mBEEF predicts that a (001) slab of Ti6CN2 [P42/mnm, #136] (d_slab = 13.7 Å) has a density of states within about 0.2 eV of the Fermi energy of 0.686 states/eV per atom. r²SCAN+SOC predicts that a (010) slab of Hf5Ga [Cmmm, #65] (d_slab = 6.5 Å) has a density of states within about 0.2 eV of the Fermi energy of 1.747 states/eV per atom. DFT-LDA gives a (100) slab of Mn2Fe3Ni2 [C2/m, #12] (d_slab = 4.9 Å) (remark: not the ground state) a density of states within about 0.2 eV of the Fermi energy of 1.515 states/eV per atom, a spin polarization P close to the Fermi level of -2.38 % and a largest local magnetic moment (spin contribution) of 2.683 μB. hybrid DFT (HSE06) predicts that a (101) slab of PdNiSn4 [P4/mmm, #123] (d_slab = 3.7 Å) (remark: doubtful) has a density of states within about 0.2 eV of the Fermi energy of 0.517 states/eV per atom. DFT-LDA gives the (10-10) surface of ScZr2Zn6 [P6/mmm] (12.8 Å film) a density of states within about 0.2 eV of the Fermi energy of 1.016 states/eV per atom. MGGAC gives the (100) surface of YPd2Au8 [C2/m] (14.4 Å film) a density of states within about 0.2 eV of the Fermi energy of 0.349 states/eV per atom. r²SCAN+D3(BJ)-ATM gives the (010) surface of VWAsP [Pmn21] (17.1 Å film) a density of states within about 0.2 eV of the Fermi energy of 0.531 states/eV per atom. hybrid DFT (HSE06) gives the (110) surface of Fe6PtPdNi2 [P4mm] (7.5 Å film) a density of states within about 0.2 eV of the Fermi energy of 0.328 states/eV per atom, a spin polarization P close to the Fermi level of -31.34 % and a largest local magnetic moment (spin contribution) of 3.507 μB. PBEsol+SOC gives a (110) slab of MgTaRh2 [P4/mmm, #123] (d_slab = 4.3 Å) a density of states within about 0.2 eV of the Fermi energy of 0.775 states/eV per atom. DFT (r2SCAN) predicts that a (110) film of AgZnTe2 (≈9 Å thick, Te → Se substitution at the outermost Te sites) (remark: doubtful: the cells may differ in a second way, such as a distortion that only some of them made, so their differences needn't come from the stated change) has a density of states within about 0.2 eV of the Fermi energy of 0.533 states/eV per atom. DFT (PBEsol) gives the (11-20) surface of Ta4GaGeC2 [P-6m2] (4.7 Å film) (remark: doubtful) a density of states within about 0.2 eV of the Fermi energy of 0.394 states/eV per atom. DFT (r2SCAN) predicts that a (10-10) slab of YAgSn [P63mc, #186] (d_slab = 16.2 Å) has a density of states within about 0.2 eV of the Fermi energy of 0.349 states/eV per atom.